Calculated properties

[HSE06 on r²SCAN geometries] low-density a-InGaZnO₄ (ρ = 5.24 g/cm³), Zn atom (bonded to 4 O at 1.88 to 2.17 Å), melt-quench model no. 5, without defects (remark: such values missed their lab check; a learned potential made the glass): electric quadrupole interaction constant C_Q(⁶⁷Zn) = -32.3 MHz